Computed values

Compound  Symmetry  System  Functional  Result
MoPt  Pmma  -  PBEsol+DMFT  max. long-lived d moment (PM state) 0.083 μ_B; largest instantaneous d-shell magnetic moment 1.759 μ_B; quasiparticle mass enhancement factor m*/mb 1.085
NbIr2Co  P4/mmm  -  PBEsol+DMFT  max. long-lived d moment (PM state) 0.163 μ_B; largest instantaneous d-shell magnetic moment 1.696 μ_B; quasiparticle mass enhancement factor m*/mb 1.202
Ba2CoCuN2  Pmmm  -  PBEsol+DMFT  max. long-lived d moment (PM state) 1.762 μ_B; largest instantaneous d-shell magnetic moment 2.009 μ_B
Co2Pt2Ni  Imm2  -  PBEsol+DMFT  max. long-lived d moment (PM state) 1.218 μ_B; largest instantaneous d-shell magnetic moment 1.765 μ_B; quasiparticle mass enhancement factor m*/mb 2.606
Cs3RhCl6  R-3  -  PBEsol+DMFT  max. long-lived d moment (PM state) 0.058 μ_B; largest instantaneous d-shell magnetic moment 1.081 μ_B
Co3PtNi2  P2/m  +2.25% [010] uniaxial strain, lateral dimensions fixed  PBEsol+DMFT  max. long-lived d moment (PM state) 1.205 μ_B; largest instantaneous d-shell magnetic moment 1.749 μ_B; quasiparticle mass enhancement factor m*/mb 2.684
Fe2Ga2Se5  P-3m1  in the unit cell of Fe2Ga2S5  PBEsol+DMFT  max. long-lived d moment (PM state) 3.717 μ_B; largest instantaneous d-shell magnetic moment 3.765 μ_B
LaCuNb2O7Br  P4/mmm  -  PBEsol+DMFT  max. long-lived d moment (PM state) 0.818 μ_B; largest instantaneous d-shell magnetic moment 0.927 μ_B
SnTiVN4  Cmc21  -  PBEsol+DMFT  max. long-lived d moment (PM state) 0.261 μ_B; largest instantaneous d-shell magnetic moment 1.627 μ_B; quasiparticle mass enhancement factor m*/mb 1.256
Li2MnCl4  I-4  -  PBEsol+DMFT  max. long-lived d moment (PM state) 4.865 μ_B; largest instantaneous d-shell magnetic moment 4.878 μ_B
Cr5NiTe8  P2/m  -1% biaxial strain in the (001) plane  PBEsol+DMFT  max. long-lived d moment (PM state) 3.424 μ_B; largest instantaneous d-shell magnetic moment 3.649 μ_B
ordered VMoSe0.5Te3.5  P3m1  in the unit cell of W2Mo2SeTe7  PBEsol+DMFT  max. long-lived d moment (PM state) 0.777 μ_B; largest instantaneous d-shell magnetic moment 2.019 μ_B; quasiparticle mass enhancement factor m*/mb 1.730